First-principles data

HSE06 hybrid DFT run on BaRu2Cd in R-3m finished: elastic constant C11 = 87.86 GPa, elastic constant C12 = 214.8 GPa, elastic constant C13 = 13.03 GPa, elastic constant C33 = 105.8 GPa, elastic constant C44 = 10.08 GPa
PET-OMAD-S (machine-learned potential) run on ordered Sn0.5Ge0.5P in I-42d (remark: doubtful: the cell is unstable against strain in DFT) finished: elastic constant C11 = 109.7 GPa, elastic constant C12 = 67.04 GPa, elastic constant C13 = 30.10 GPa, elastic constant C33 = 35.86 GPa, elastic constant C44 = 9.77 GPa
MACE-MPA-0 (machine-learned potential) run on VNi2Si2 in I4/mmm finished: elastic constant C11 = 100.6 GPa, elastic constant C12 = 147.1 GPa, elastic constant C13 = 106.1 GPa, elastic constant C33 = 269.5 GPa, elastic constant C44 = 55.55 GPa
HSE06 hybrid DFT run on ScGa4AlP6 in P3m1 (remark: doubtful: the cell is unstable against strain in DFT) finished: elastic constant C11 = 146.2 GPa, elastic constant C12 = 53.48 GPa, elastic constant C13 = 44.47 GPa, elastic constant C33 = 170.5 GPa, elastic constant C44 = -1.18 GPa
MACE-MPA-0 (machine-learned potential) run on Cd7Sn in Fm-3m finished: elastic constant C11 = 51.72 GPa, elastic constant C12 = 31.79 GPa, elastic constant C44 = -1.72 GPa
DFT (PBEsol) run on MgSn2ZnSe4 in P-42m (remark: doubtful: the cell is unstable against strain in DFT) finished: elastic constant C11 = 41.79 GPa, elastic constant C12 = 36.94 GPa, elastic constant C13 = 41.63 GPa, elastic constant C33 = 63.74 GPa, elastic constant C44 = -46.23 GPa
PET-OMat-S (machine-learned potential) run on Al2RuGa3 in R-3m (remark: doubtful: the cell is unstable against strain in DFT) finished: elastic constant C11 = 80.72 GPa, elastic constant C12 = 75.23 GPa, elastic constant C13 = 94.58 GPa, elastic constant C33 = 190.1 GPa, elastic constant C44 = 38.92 GPa
PET-OMat-S (machine-learned potential) run on Nb2Ag in I4/mcm finished: elastic constant C11 = 195.0 GPa, elastic constant C12 = 142.8 GPa, elastic constant C13 = 123.7 GPa, elastic constant C33 = 209.7 GPa, elastic constant C44 = 15.89 GPa
PET-OMat-S (machine-learned potential) run on Rb2HfCl6 (rubidium hafnium chloride) in P-3m1 finished: elastic constant C11 = 24.40 GPa, elastic constant C12 = 8.49 GPa, elastic constant C13 = 3.00 GPa, elastic constant C33 = 12.43 GPa, elastic constant C44 = 0.00 GPa
MACE-MPA-0 (machine-learned potential) run on Zn3Si5 in R-3m finished: elastic constant C11 = 80.31 GPa, elastic constant C12 = 59.22 GPa, elastic constant C13 = 74.15 GPa, elastic constant C33 = 112.0 GPa, elastic constant C44 = 44.88 GPa
MACE-MPA-0 (machine-learned potential) run on Rb2CdGeS4 in I-4 finished: elastic constant C11 = 53.98 GPa, elastic constant C12 = 19.11 GPa, elastic constant C13 = 18.17 GPa, elastic constant C33 = 24.22 GPa, elastic constant C44 = 11.71 GPa
MACE-MPA-0+D3(BJ) (machine-learned potential) run on AcAgOS in P4/nmm finished: elastic constant C11 = 161.6 GPa, elastic constant C12 = 54.09 GPa, elastic constant C13 = 61.80 GPa, elastic constant C33 = 98.92 GPa, elastic constant C44 = 41.26 GPa